Task: estimate the B3LYP-D4/C-PCM with no outer waters result for [Au(NH3)2(OH)(H2O)]²⁺ dissolved in water (square-planar configuration, multiplicity 1).
Answer: bond length from Au to ammonia 2.047 Å, bond length from Au to hydroxide 1.951 Å and bond length from Au to water 2.083 Å